| Formula | Case | Method | Shortest bond length of Sc at its most favorable position at the domain wall [Å] | net Bader charge of Sc at its preferred position at the wall [e] | Shortest scandium bond in the energetically preferred domain [Å] | Sc Bader charge in the more stable domain [e] |
|---|---|---|---|---|---|---|
| Sc substituting for Al at the 180° domain wall on (10-10) in wurtzite AlN | IDB*-type zigzag wall, +2% biaxial c-plane strain, defect charge 0, wall area per defect 93 Å² | r2SCAN+rVV10 | 2.05 | 1.90 | 2.06 | 1.90 |